Simulation summary

1. ordered GeS₀.₅Se₀.₅ in No. 11, uniaxial strain ε = -0.8% along [100]: PW91 reciprocal of the direction-averaged inverse hole effective mass 0.449 m0
2. Zn₄TeSSe₂ in No. 6: PBEsol reciprocal of the direction-averaged inverse hole effective mass 0.244 m0
3. In3GaSe3S in P3m1: PBE+D3(BJ) reciprocal of the direction-averaged inverse hole effective mass 0.146 m0, Voigt–Reuss–Hill shear modulus 16.13 GPa, isotropic Young's modulus in the Voigt–Reuss–Hill (VRH) scheme 40.75 GPa, elastic tensor component C11 70.65 GPa, elastic tensor component C12 24.11 GPa
4. Na3Ag3O2I2 in P-4m2, -1% biaxial strain in the (001) plane: PBEsol (remark: doubtful) reciprocal of the direction-averaged inverse hole effective mass 1.244 m0
5. SnZnSi₂O₆ in No. 15, (100)-plane biaxial strain: +0.75%: rSCAN reciprocal of the direction-averaged inverse hole effective mass 3.604 m0
6. ordered AlP₀.₇₅As₀.₂₅ in No. 38, uniaxial strain ε = +2.4% along [010]: PBEsol reciprocal of the direction-averaged inverse hole effective mass 0.321 m0, energy relative to the unstrained structure 4.273 meV per atom, axial stress under uniaxial loading (tensile positive) 2.693 GPa
7. LaAlO₃ in No. 156: PBE (remark: doubtful) reciprocal of the direction-averaged inverse hole effective mass 1.156 m0
8. In₃Se₂S in No. 8: PBEsol+D3(BJ) reciprocal of the direction-averaged inverse hole effective mass 0.123 m0
9. BaMgHfZrO₆ in No. 82: r²SCAN reciprocal of the direction-averaged inverse hole effective mass 1.304 m0
10. InAl3O6 in Cm: TPSS reciprocal of the direction-averaged inverse hole effective mass 2.946 m0
11. ZrSi₂O₆ in No. 21: PBE (remark: doubtful) reciprocal of the direction-averaged inverse hole effective mass 2.012 m0
12. ordered In₀.₂₅Ga₀.₇₅P in No. 160, (0001)-plane biaxial strain: +3%: MS2 reciprocal of the direction-averaged inverse hole effective mass 0.295 m0
13. Si₂GeO₆ in No. 21, (100)-plane biaxial strain: -2%: PBE+D3(BJ) (remark: doubtful) reciprocal of the direction-averaged inverse hole effective mass 2.774 m0
14. PbGa₂O₄ in No. 9, (001)-plane biaxial strain: -1.5%: GLLB-SC reciprocal of the direction-averaged inverse hole effective mass 2.164 m0
15. Hf₂SnS₅Se, two-dimensional (2D) nanosheet: WC reciprocal of the direction-averaged inverse hole effective mass 0.266 m0
16. 10H-ZnS, (0001) biaxial strain, ε_∥ = +1.5%, ε_⊥ = 0: PBEsol reciprocal of the direction-averaged inverse hole effective mass 0.359 m0 [experiment: unstrained ZnS (phase not stated): hole mass = 0.57 m_e (weighted average)]
17. SrMgS₂ in No. 166: LAK reciprocal of the direction-averaged inverse hole effective mass 0.555 m0
18. PbHgSSe in No. 160: WC reciprocal of the direction-averaged inverse hole effective mass 0.528 m0
19. SiO₂ in No. 70: LDA reciprocal of the direction-averaged inverse hole effective mass 2.299 m0
20. BeZnSeTe in P3m1: PBE+D3(BJ) reciprocal of the direction-averaged inverse hole effective mass 0.334 m0
21. WMoSe2Te2 in P-6m2: LDA (remark: doubtful) reciprocal of the direction-averaged inverse hole effective mass 0.597 m0
22. LaOBiS2 in P4/nmm: vdW-DF-cx reciprocal of the direction-averaged inverse hole effective mass 1.450 m0
23. RbLiO in No. 194: optB88-vdW reciprocal of the direction-averaged inverse hole effective mass 1.510 m0, Voigt–Reuss–Hill shear modulus 30.57 GPa, isotropic Young's modulus in the Voigt–Reuss–Hill (VRH) scheme 74.80 GPa, elastic tensor component C11 92.24 GPa, elastic tensor component C12 26.93 GPa
24. GaNbC₂ in No. 186, (112̄0) biaxial strain, ε_∥ = +3%, ε_⊥ = 0: PBEsol reciprocal of the direction-averaged inverse hole effective mass 0.772 m0, average of the two in-plane principal stresses (tension taken as positive) 9.504 GPa
25. CdMnSSe in No. 8: r²SCAN (remark: doubtful) reciprocal of the direction-averaged inverse hole effective mass 1.125 m0
26. ZnCdBi₄Se₈ in No. 5: PBEsol reciprocal of the direction-averaged inverse hole effective mass 0.412 m0
27. InSc₂AlN₄ in No. 115: AM05 (remark: doubtful) reciprocal of the direction-averaged inverse hole effective mass 6.081 m0
28. ordered MoSe₀.₅S₁.₅ in No. 156, (0001)-plane biaxial strain: +1.6%: LDA reciprocal of the direction-averaged inverse hole effective mass 0.701 m0, energy relative to the unstrained structure 7.289 meV per atom, average of the two in-plane principal stresses (tension taken as positive) 4.256 GPa
29. La₃Ti₂N₃O₄ in No. 119, uniaxial strain ε = +2% along [110]: PBE reciprocal of the direction-averaged inverse hole effective mass 0.581 m0, energy relative to the unstrained structure 3.666 meV per atom, axial stress under uniaxial loading (tensile positive) 4.474 GPa
30. LiLa2RuO6 in P21/c, -2.25% biaxial strain in the (010) plane, other dimensions held: vdW-DF2 (remark: doubtful: the gap is so narrow that the bands may be inverted) reciprocal of the direction-averaged inverse hole effective mass 2.286 m0
31. Ca2TiSiO6 in P4/mmm: PW91 (remark: doubtful) reciprocal of the direction-averaged inverse hole effective mass 1.118 m0
32. Cu4OS in P-43m: rSCAN reciprocal of the direction-averaged inverse hole effective mass 0.409 m0